DFT results

DFT (LDA) gives Cs2KNaOI2 (space group #71) (remark: doubtful: it includes the strain energy of another functional's geometry) a mixing energy relative to Cs2K2OI2 and Cs2Na2OI2 in the I4/mmm structure of -1.594 meV/atom.